Computed values

[r²SCAN] Cu₃ScAl₂O₆ [P6₃/mcm, #193]: volume = 10.8 A^3/atom